crystal	case	functional	remark	result
Ru(0001)-p(2×2)-O (θ = 1/4, hcp sites)	C atom (in C9H15Pt; bonded to H, 2 C and Pt; one of 4 alike) of the adsorbed product of the step Pt(MeCp)Me3 → C9H15Pt* + H* (Pt(MeCp)Me3 dissociates at a C-H bond of the ring's methyl), coverage 0.99 per nm²	r²SCAN ΔSCF on r²SCAN+rVV10 geometries	not checked against measurements; the product may have lower forms	core-level C 1s binding-energy shift (relative to C bonded to H, 2 C and Pt in gaseous Pt(MeCp)Me3, C-C 1.43 Å, C-Pt 2.33 Å, after adding the adsorbate-free surface's work function) -0.22 eV; initial-state part of the C 1s shift (relative to C bonded to H, 2 C and Pt in gaseous Pt(MeCp)Me3, C-C 1.43 Å, C-Pt 2.33 Å, after adding the adsorbate-free surface's work function) 1.50 eV; final-state (screening) part of the C 1s shift (relative to C bonded to H, 2 C and Pt in gaseous Pt(MeCp)Me3, C-C 1.43 Å, C-Pt 2.33 Å, after adding the adsorbate-free surface's work function) -1.72 eV
SiO2 on the (0001) and (000-1) surfaces of 4H-SiC	C atom (bonded to 4 Si at 1.90 to 2.03 Å; 1.2 Å from the defect's centre; 0.5 Å into the 4H-SiC from the interface at the C face (000-1) of 4H-SiC) at an O vacancy (charge 0; 0.7 Å into the amorphous SiO2 from the interface at the C face (000-1) of 4H-SiC) in a stack	PBEsol ΔSCF on HSE06 geometries	atoms' shifts narrowly missed their lab check; one small model of the interface	C 1s binding energy shift with respect to the average in the interior of defect-free 4H-SiC 0.61 eV; C 1s initial-state shift with respect to the average binding energy in the interior of the 4H-SiC without the defect 0.63 eV; final-state contribution to the C 1s core-level shift relative to the mean line inside defect-free 4H-SiC -0.02 eV
clean TiN(100)	C atom (in C2H6N; bonded to 3 H and N; one of 2 alike) of the adsorbed product of the step SiH(NMe2)3 → SiH(NMe2)2* + NMe2*, coverage 0.86 per nm²	RPBE ΔSCF on r²SCAN+rVV10 geometries	not checked against measurements; the program warned about the relaxation's electronic state; the product may have lower forms; the hole is probably overscreened in this small cell	EB(C 1s) + Φ(adsorbate-free surface) − EB(C 1s, C bonded to 3 H and N in gas-phase SiH(NMe2)3) -2.46 eV
hydroxylated m-HfO2(-111) with terminal and bridging OH coverages of 2.3 and 2.3 nm⁻²	C atom (in C9H21O3Ti; bonded to H, O and 2 C; one of 3 alike) of the adsorbed product of the step O-H* + Ti(OiPr)4 → O-Ti(OiPr)3* + iPrOH, coverage 0.76 per nm²	r²SCAN ΔSCF on r²SCAN+rVV10 geometries	not checked against measurements; the product may have lower forms	core-level C 1s binding-energy shift (relative to C bonded to H, O and 2 C in gaseous Ti(OiPr)4) -0.27 eV; initial-state part of the C 1s shift (relative to C bonded to H, O and 2 C in gaseous Ti(OiPr)4) 0.76 eV